Simulation summary

alpha-alumina, Nᵢ center, q = +1, S = 1, approximate C1 symmetry
functional: DD-PBE0 on HSE06 geometries
remark: a lower, rearranged state exists; the ground state is unsure
total spin population on the Al atoms: 0.06 electrons
total spin population on the N atoms: 1.16 electrons
total spin population on the O atoms: 0.78 electrons

w-aluminum nitride, Alᵢ center, S = 1/2 center, net charge +2, symmetry ~C3v
functional: HSE06
remark: this charge is never the stable one
total spin population on the Al atoms: 0.59 electrons
total spin population on the N atoms: 0.41 electrons